Simulation summary

* monoclinic C$_{7}$H$_{6}$ClNO (P2$_{1}$/c): r2SCAN+rVV10 electron effective mass 11.00 m_e